Compound	Symmetry	Method	Mean separation ⟨d⟩ between iron and its 2 closest neighbors [Å]
Hf6FeCo2N6	No. 69	r2SCAN meta-GGA	1.984